First-principles data

| crystal | space group | method | speed of sound (shear waves, polycrystal) [km/s] | Debye characteristic temperature from elastic data [K] |
|---|---|---|---|---|
| In2MoWN6 | #146 | PBEsol | 2.872 | 418.3 |